Computed values

1. InAlPAs (Cc), (010) surface, 8.2 Å film: PBEsol surface energy σ 0.73 J m-2
2. (010) BaSbCl surface (Cc), 5.3 Å film: PBE (remark: doubtful: the cells may differ in a second way, such as a distortion that only some of them made, so their differences needn't come from the stated change) CBM depth below vacuum 3.99 eV
3. Te5Se3 (Pm-3m): PBE N(E) within ~0.4 eV of EF 0.559 states/eV per atom
4. Ga2S2Te (I41md), lead replacing gallium, 1 in 12: rVV10 computed largest energy gap near the Fermi level 1.013 eV, computed HOMO-LUMO gap 0.000 eV
5. ordered Si0.5Ge0.5 (Imm2), neutral silicon vacancy, 32-atom cell, Ge-rich: PET-OMat-S (machine-learned potential) defect formation energy 2.79 eV
6. CrB, (001)-oriented film, about 7 Å thick, with Fe for the outermost Cr: LDA N(E) within ~0.2 eV of EF 0.727 states/eV per atom, degree of spin polarisation around EF -42.21 %, maximum local spin moment 1.633 μB
7. (110) CsCl-type RuTi surface, 8.7 Å film: PBE N(E) within ~0.2 eV of EF 0.737 states/eV per atom
8. NbTaGa2O8 (I-42d): PBEsol bulk elastic modulus 182 GPa
9. ordered Sn0.5Ge0.5 (R-3m): PBE N(E) within ~0.2 eV of EF 0.186 states/eV per atom, mean Fermi speed 5.053 10⁵ m/s
10. BiSbSTe2 (R3m): LDA atomic volume 29.0 Å³ per atom
11. Ni6CoMn (P4/mmm), neutral antisite manganese on the nickel sublattice (next to 4 Mn and 8 Ni), 32-atom cell, from the pure elements: MACE-MPA-0 (machine-learned potential) defect formation energy 0.49 eV
12. (100) AgLi3Cl3Br surface (I4mm), 5.2 Å film: HSE06@PBE computed band gap 4.74 eV